Calculated properties

Task: estimate the r2SCAN shifted to the HSE06 gap result for Rb2PtC2 (rubidium platinum carbide) in P-3m1.
Answer: refractive index at 589 nm 3.04

Task: estimate the r2SCAN with HSE06 band edges result for a Si-for-vanadium substitution in zircon-type lutetium orthovanadate in I41/amd (in the growth environment that most promotes this defect) (remark: further charges may be stable).
Answer: formation energy with Fermi level in mid gap 0.74 eV

Q: What does r2SCAN meta-GGA give for Sr2IrCu3Ge4 (strontium iridium copper germanide) in P-4m2?
A: The quadrupole coupling size (Ir) is 120 MHz and the highest NQR line (Ir) is 59.9 MHz.

Task: estimate the r2SCAN with HSE06 band edges result for Gd on Ca's site in CaAl4O7 in C2/c (in the growth that favours it most).
Answer: formation energy with Fermi level at valence band top (charge +1) -3.85 eV, formation energy with Fermi level at valence band top (charge 0) 1.89 eV and formation energy with Fermi level at valence band top (charge -1) 8.04 eV

Q: What does r2SCAN meta-GGA give for Ti49Nb29Si13Zr9 amorphous alloy (remark: a learned potential made the glass; the density missed its lab check)?
A: The Young's modulus is 91.284 GPa, the mean coordination by solid-angle shells is 12.237 and the mean bond length by solid-angle shells is 2.933 Å.

Q: What does r2SCAN+rVV10 give for Se2S in P21?
A: The vibrational free energy (200 K) is 0.0 meV/atom.

Task: estimate the r2SCAN meta-GGA result for ScCo2 on c-BN(110).
Answer: interface energy 3.32 J/m²

Q: What does r2SCAN+rVV10 give for the 197Au Mössbauer spectrum of intermetallic PdAu2Bi6 in P21/c?
A: The quadrupole splitting (Au) is 0.99 mm/s, the field gradient Vzz (Au) is 8.96 ×10²¹ V/m² and the field gradient's asymmetry (Au) is 0.48.

Task: estimate the G₀W₀@HSE06 result for chalcopyrite CuAlSe2 in I-42d (on the r2SCAN structure).
Answer: calculated band gap 2.77 eV
When CuAlSe2 (I-42d) is measured, the band gap is 2.67 eV (chalcopyrite).

Q: What does r2SCAN + spin-orbit coupling give for intermetallic MoMnPt2 in P4/mmm?
A: The magnetic anisotropy constant is -1.39 MJ/m³ and the magnetic anisotropy energy is -0.52 meV per magnetic atom.

Q: What does r2SCAN meta-GGA give for ordered Y2In0.5Ga0.5 in P21/m?
A: The quadrupole coupling size (Ga) is 21.8 MHz and the highest NQR line (Ga) is 12.5 MHz.

Task: estimate the HSE06 + spin-orbit coupling result for free holes in KNOF2 in Pnma (remark: The holes are so heavy that they may hop rather than move in bands, which the calculation assumes).
Answer: Seebeck coefficient at 300 K (doping 1e+18 per cm³) 878 μV/K, Seebeck coefficient at 300 K (doping 1e+19 per cm³) 680 μV/K, Seebeck coefficient at 300 K (doping 1e+20 per cm³) 481 μV/K and Seebeck coefficient at 300 K (doping 1e+21 per cm³) 282 μV/K